Calculated properties

Task: estimate the HSE result for tungsten substituting for titanium in hexagonal TiS (titanium monosulfide) (P-6m2) (on 1 of 18 sublattice sites) (remark: doubtful: it includes the strain energy of another functional's geometry).
Answer: substitutional energy 3.21 eV

Task: estimate the GGA-PBEsol result for scandium substituting for lanthanum (site 4 of 4) in rhombohedral Ba3La4O9 (R3) (on 1 of 8 sublattice sites).
Answer: substitutional energy -0.97 eV

Task: estimate the r²SCAN+SOC result for lanthanum substituting for calcium (next to 4 Au and 3 Pt) in orthorhombic Ca2PtAu (Amm2) (on 1 of 12 sublattice sites) (remark: doubtful: it includes the strain energy of another functional's geometry).
Answer: substitutional energy -0.45 eV

Task: estimate the HSE result for aluminum substituting for titanium (3-fold site) in hexagonal Ti2MoC2Si (P63mc) (on 1 of 16 sublattice sites).
Answer: substitutional energy 2.46 eV

Q: What does r²SCAN give for phosphorus substituting for tellurium in monoclinic Ag2SnSe2Te (Cm) (on 1 of 6 sublattice sites)?
A: The substitutional energy is 0.72 eV.

Q: What does PET-OMAD-S (machine-learned potential) give for scandium substituting for hafnium in orthorhombic Hf2TiNbSi8 (C222) (on 1 of 8 sublattice sites)?
A: The substitutional energy is 0.41 eV.

Q: What does r²SCAN give for Al substituting for Ge (site 1 of 2) in ZrTiGe2O8 (P2) (1 in 4)?
A: The substitutional energy is -1.64 eV.

Task: estimate the r²SCAN result for aluminum substituting for manganese (site 2 of 2) in triclinic Rb2Mn3O4 (P-1) (on 1 of 12 sublattice sites) (remark: not the ground state).
Answer: substitutional energy -2.31 eV

Task: estimate the r²SCAN result for indium substituting for magnesium in hexagonal Mg3Pd2AuGa3 (P-62m) (on 1 of 9 sublattice sites).
Answer: substitutional energy 0.51 eV

Q: What does HSE give for lithium substituting for silver in orthorhombic AgCu7 (Cmmm) (on 1 of 4 sublattice sites) (remark: doubtful: it includes the strain energy of another functional's geometry)?
A: The substitutional energy is -0.40 eV.

Task: estimate the SevenNet-0 (machine-learned potential) result for Sn substituting for Sb in Sc4AsSbBi2 (P2/m) (1 in 4).
Answer: substitutional energy 0.79 eV

Q: What does r²SCAN give for cadmium substituting for zinc in orthorhombic ordered Mg0.75Zn0.25O (Imm2) (on 1 of 4 sublattice sites)?
A: The substitutional energy is 1.34 eV.

Task: estimate the r²SCAN+D3(BJ)-ATM result for sulfur substituting for oxygen in ferroelectric lithium tantalate (R3c) (on 1 of 24 sublattice sites) (remark: doubtful: the cell isn't fully relaxed).
Answer: substitutional energy 4.47 eV

Task: estimate the HSE result for hydrogen substituting for oxygen (site 1 of 3) in monoclinic Sr2Zr3O8 (C2/m) (on 1 of 16 sublattice sites).
Answer: substitutional energy 5.91 eV

Task: estimate the HSE result for mercury substituting for sodium in orthorhombic Na2ZnSn2S6 (Fdd2) (on 1 of 8 sublattice sites).
Answer: substitutional energy 3.02 eV

Q: What does GGA-PBEsol give for magnesium substituting for germanium (site 2 of 3) in trigonal IrGe4 (P3121) (on 1 of 24 sublattice sites)?
A: The substitutional energy is 0.35 eV.